First-principles data

* GaY3O6(110) slab (Cmc2_1, #36), terminated by O over Y: r²SCAN outward displacement of the outermost O atoms relative to the slab centre -0.20 Å
* Al3Ni5 (Cmmm, #65), neutral Ni-site vacancy, site 4h at 0.28 0 0.5, Ni-rich: r²SCAN energy of formation 1.49 eV
* rock-salt ScBi (Fm-3m), (100) surface, ending in ScBi over ScBi: r2SCAN+rVV10 outward displacement of the outermost Sc atoms relative to the slab centre -0.14 Å, outward displacement of the outermost Bi atoms relative to the slab centre 0.15 Å
* MoO3 (Pna2_1, #33), F substituting for O, site 4a at 0.25 0.27 0.04: HSE06 (remark: further charges may be stable) charge-state transition level (+1/0) referenced to the VBM 2.73 eV, charge-state transition level (+1/0) under the CBM 0.35 eV
* MgO, N migration by the vacancy mechanism, rock-salt, on O's site, paired with a vacancy of O, charge -1: r²SCAN (remark: this method missed its lab check) three-dimensional diffusion barrier 5.23 eV
* vacancy-ordered double perovskite Cs2SnCl6 (Fm-3m), (331) surface, ending in 2 Cl over CsCl, from the bulk band edges: HSE06 ionization potential 8.16 eV
* Ga2Au2AgMgY3(010) slab (Amm2, #38), terminated by YMgAg over Ga: r²SCAN workfunction 3.58 eV
* MoIn2O6 (P4_2/mnm, #136), H at an interstitial site: r2SCAN with HSE06 band edges (remark: further charges may be stable; Its formation energy is below zero at every Fermi level, so either the crystal takes up this defect in bulk, or a competing phase that would limit it isn't listed) number of unpaired electrons in the +1 charge state 0.00, number of unpaired electrons in the 0 charge state 1
* monoclinic ZrO2, Zr-vacancy-assisted migration of Zr-site Hf, charge state -4: r²SCAN (remark: this method missed its lab check) migration energy along the [0 0 1] direction 2.81 eV
* orthorhombic CdCu2GeS4, Ge-on-Cu antisite: r2SCAN with HSE06 band edges (remark: further charges may be stable) charge-state transition level (+2/+1) referenced to the VBM 0.07 eV, charge-state transition level (+2/+1) under the CBM 1.60 eV, charge-state transition level (+1/0) referenced to the VBM 1.65 eV, charge-state transition level (+1/0) under the CBM 0.02 eV
* Nb5Ge3 (I4/mcm), neutral Ge vacancy, site 8h at 0.37 0.87 0, Ge-rich: r²SCAN energy of formation 2.31 eV
* LaYb3S6 (P21/m), (10-2) surface, ending in La over S: r2SCAN+rVV10 azimuthally averaged tensile surface stress 0.2 N/m
* NaPrSe2O8 (P-1, #2), Na-site vacancy, in equilibrium with the phases into which the crystal would decompose: r2SCAN with HSE06 band edges (remark: further charges may be stable) ΔEf(q = 0) with the Fermi energy at the VBM 2.06 eV, ΔEf(q = -1) with the Fermi energy at the VBM 3.54 eV
* SnPuKS3 (P2_1/m, #11): r2SCAN+rVV10 Pu local moment 4.71 μ_B
* TiCa2O4 (Pnma, #62), Li substituting for Ca, site 4a at 0 0 0: r2SCAN with HSE06 band edges (remark: further charges may be stable) PL FWHM (300 K, electron capture, initial charge 0) 0.64 eV
* AlAuLa(100) slab (Pnma, #62), terminated by La over Al: r²SCAN azimuthally averaged tensile surface stress 0.6 N/m
* ZnSiAsP (I2_12_12_1, #24), C substituting for As: HSE06 charge-state transition level (0/−1) referenced to the VBM 0.04 eV, charge-state transition level (0/−1) under the CBM 1.78 eV
* bixbyite In2O3 (Ia-3), C on O's site next to Ga on In's site: PBE0 (remark: the host may rearrange around C_O(+4)) binding energy (isolated defects minus complex) for C_{O}⁺⁴ + Ga_{In}⁰ ⇌ (C_{O}–Ga_{In})⁺⁴ 1.10 eV
* Cd3Te2Se(101) slab (Cc, #9), terminated by Cd over CdTe2Se, from the bulk band edges: HSE06 E_vac − E_CBM 4.39 eV
* NaCdVO4 (Cmcm), (010) surface, ending in 2 O over Na, from the bulk band edges: HSE06 ionization potential 8.18 eV
* GaAlN2 (I-42d), N vacancy: r2SCAN with HSE06 band edges number of unpaired electrons in the +3 charge state 0.00, number of unpaired electrons in the +2 charge state 1, number of unpaired electrons in the +1 charge state 0.00, number of unpaired electrons in the 0 charge state 1, number of unpaired electrons in the -1 charge state 0.00
* Ni1.5Mn1.5V2O8 (Cmce, #64), randomly mixed alloy: r2SCAN+U E_form -2.09 eV/atom
* Ba3AlB3O9 (R-3, #148), N substituting for O, site 18f at 0.03 0.89 0.13, in the growth that favours it most: r2SCAN with HSE06 band edges ΔEf(q = +1) with the Fermi energy at the VBM 1.82 eV, ΔEf(q = 0) with the Fermi energy at the VBM 2.38 eV, ΔEf(q = -1) with the Fermi energy at the VBM 5.09 eV
* Cu2O (Pn-3m, #224), complex formed by Mg substituting for Cu and N substituting for O: HSE06 (remark: Mg_Cu–N_O(+1) has rearranged away from the named sites) binding energy (isolated defects minus complex) for Mg_{Cu}⁺¹ + N_{O}⁰ ⇌ (Mg_{Cu}–N_{O})⁺¹ 0.54 eV